- Ta₁₀W (C2/m, monoclinic), (010) slab, top layer Ta₁₀W, then Ta₁₀W: DFT (r2SCAN) tensile surface stress averaged over directions 2.8 N/m
- Ca2NiRuO6 (C2/m), (20-1) surface, ending in half a plane of O over half a plane of Ru, half a plane of O and Ca, from the bulk band edges: hybrid DFT (HSE06) ionization energy 6.75 eV
- BaLa2In2O7 (P42/mnm), N on O's site, site 8h at 0 0.5 0.11: r2SCAN with HSE06 band edges (remark: further charges may be stable) transition level above valence band (+3/+2) 1.08 eV, transition level below conduction band (+3/+2) 3.00 eV, transition level above valence band (+2/+1) 1.10 eV, transition level below conduction band (+2/+1) 2.98 eV, transition level above valence band (+1/0) 1.12 eV, transition level below conduction band (+1/0) 2.96 eV
- MgS (F4̄3m, cubic), native S interstitial: hybrid DFT (HSE06) transition level above valence band (+2/0) 0.90 eV, transition level below conduction band (+2/0) 3.63 eV, transition level above valence band (0/-2) 3.89 eV, transition level below conduction band (0/-2) 0.64 eV